* α-cristobalite SiO2(101) with 4.9 single silanols per nm², band of the symmetric C-H stretch of CH2 bonded to two C (one mode per cell) at the reacting site after the step Ru(chd)(CO)3 → Ru(chd)(CO)2* + CO (chd = 1,3-cyclohexadiene), 1.6 nm² cell: DFT (PBEsol) (remark: the product may have lower forms) d_avg of the bonds involved in the stretching mode 1.108 Å
* (0001) face of beta-Si3N4 carrying 6.0 NH2 sites and 6.0 NH sites per nm², band of the N-C stretch of CH2 bonded to C and N (mixed with the C-C stretch of CH3 bonded to C; rock of CH3 bonded to C; the lower in wavenumber of 2 such; one mode per cell) at the reacting site before the step N-Hf(NH2)(NEtMe)2* + NH3 → N-Hf(NH2)2(NEtMe)* + HNEtMe (earlier: Hf(NEtMe)4 binds at N-H and loses NEtMe as HNEtMe, then NH3 replaces the grafted group's NEtMe with NH2, releasing HNEtMe), A_cell = 1.5 nm²: r2SCAN+rVV10 d_avg of the bonds involved in the stretching mode 1.452 Å, Cartesian spring constant between the bonded atoms along the internuclear axis 18.8 eV/Å², fraction of the band's vibrational character from the assigned motion 18 %